Computed values

FeAlGe in I4mm by AM05 → total magnetic moment per atom 0.33 Bohr magnetons per atom
TiZrVTe6 in Cm, +1.6% biaxial strain in the (001) plane, other dimensions held by r2SCAN+rVV10 → total magnetic moment per atom 0.20 Bohr magnetons per atom
Ti2NbCu6Al3 in P4/mmm by DFT-PBEsol → total magnetic moment per atom 0.09 Bohr magnetons per atom
Co4InSn2Sb in I4/mmm, on the lattice of Ag4InSn2Sb by DFT-r2SCAN → total magnetic moment per atom 0.79 Bohr magnetons per atom